Simulation summary

r2SCAN0 run on tetragonal SrHfO3 (space group No. 140) finished: calculated energy gap = 6.78 eV; vs observed: SrHfO3 (cubic perovskite, Pm-3m): band gap = 6.1 eV